Calculated properties

DFT-HSE06 run on bixbyite In2O3 [Ia-3], Cr on In's site, C2-symmetric In site, neutral, 3 unpaired electrons finished: Cr–O distance to the 2 nearest O neighbors = 2.02 Å, Cr–O bond-stretching stiffness for each of the 2 O atoms closest to Cr = 3.1 eV/Å², Cr–O distance (3rd to 4th nearest O atoms) = 2.07 Å, Cr–O stretching force constant for the 3rd to 4th nearest O atoms = 2.0 eV/Å², Cr–O distance (5th to 6th nearest O atoms) = 2.09 Å, k_stretch(Cr–O) for the 5th–6th nearest O = 0.8 eV/Å²